Simulation summary

[HSE06 on r²SCAN geometries] amorphous multicomponent oxide with In, Ga and Zn cations in a mole ratio of 3:2:1, O atom (bonded to 2 In and 1 Ga at 1.90 to 2.16 Å), undefected host, quenched structure no. 4 (remark: such values missed their lab check; a learned potential made the glass): NQCC C_Q for ¹⁷O = 4.04 MHz
[LAK on r²SCAN geometries] amorphous multicomponent oxide with In, Ga and Zn cations in a mole ratio of 10:1:1, O atom (bonded to 3 In; to 4 In without the defect; 2.48 Å from the defect) at interstitial H (charge -1; as H on metal; nearest metals In at 1.9 Å, In at 2.1 Å, Ga at 2.3 Å, Ga at 2.6 Å and In at 2.8 Å) (remark: such values missed their lab check; a learned potential made the glass; usually not the lowest form at this charge): NQCC C_Q for ¹⁷O = 4.32 MHz
[HSE06 on r²SCAN geometries] a-InGaO (In:Ga = 1:1), O atom (bonded to 1 In and 2 Ga at 1.85 to 2.29 Å), undefected host, quenched structure no. 5 (remark: such values missed their lab check; a learned potential made the glass): NQCC C_Q for ¹⁷O = 5.78 MHz
[r²SCAN] a-GaZnO (Ga:Zn = 1:2), O atom (bonded to 1 Ga and 2 Zn; 3.70 Å from the defect) at an O vacancy (charge +2; the missing O was bonded to 1 Ga and 3 Zn; nearest metals Ga at 2.1 Å, Zn at 2.4 Å, Zn at 2.4 Å, Zn at 2.6 Å and Zn at 3.3 Å) (remark: such values missed their lab check; a learned potential made the glass; includes a lasting rearrangement of the glass): NQCC C_Q for ¹⁷O = 4.95 MHz, η (EFG) = 0.35
[LAK on r²SCAN geometries] a-InZnO (In:Zn = 1:5), O atom (bonded to 1 In and 3 Zn; 2.80 Å from the defect) at an O vacancy holding one H (charge +1; as H on metal; the missing O was bonded to 2 In and 1 Zn; nearest metals Zn at 2.0 Å, In at 2.1 Å, In at 2.5 Å, Zn at 2.8 Å and Zn at 3.2 Å) (remark: such values missed their lab check; a learned potential made the glass): NQCC C_Q for ¹⁷O = 3.97 MHz
[LAK on r²SCAN geometries] amorphous multicomponent oxide with In, Ga and Zn cations in a mole ratio of 1:3:2, O atom (bonded to 2 Ga and 1 Zn; to 2 Ga and 2 Zn without the defect; 3.20 Å from the defect) at an O vacancy with one H 3.9 Å away (charge -1; as H on metal; the missing O was bonded to 1 Ga and 3 Zn; the metals nearest to the vacant site are Ga at 1.6 Å, Zn at 1.6 Å, Ga at 2.0 Å, Ga at 3.2 Å and Ga at 3.3 Å) (remark: such values missed their lab check; a learned potential made the glass; it may ionize in a larger cell; metals trap two of the electrons, and in HSE06 such forms are almost never as stable as charge +1): NQCC C_Q for ¹⁷O = -3.54 MHz
[r²SCAN] a-InGaO (In:Ga = 1:5), O atom (bonded to 3 Ga at 1.83 to 2.09 Å), undefected host, quenched structure no. 4 (remark: such values missed their lab check; a learned potential made the glass; the sign means little, as η is near 1): NQCC C_Q for ¹⁷O = 5.50 MHz, η (EFG) = 0.90
[HSE06 on r²SCAN geometries] glassy InGaZnO₄, O atom (bonded to 2 In and 1 Ga; to 3 In and 1 Ga without the defect; 1.75 Å from the defect) at an O vacancy (charge +2; the missing O was bonded to 3 In; nearest metals In at 2.1 Å, In at 2.2 Å, In at 2.4 Å, Ga at 3.2 Å and In at 3.3 Å) (remark: such values missed their lab check; a learned potential made the glass; the sign means little, as η is near 1): NQCC C_Q for ¹⁷O = 2.94 MHz